First-principles data

Calculations on Pt3Rh (space group Pm-3m) with GGA-PBEsol yield an electronic density of states near the Fermi level (within about 0.2 eV) of 1.765 states/eV per atom and a mean magnitude of the group velocity on the Fermi surface of 3.561 10⁵ m/s. With r2SCAN+SOC, we obtain for CaPdAuGa (space group R3m) an electronic density of states near the Fermi level (within about 0.2 eV) of 0.418 states/eV per atom and a mean magnitude of the group velocity on the Fermi surface of 7.673 10⁵ m/s.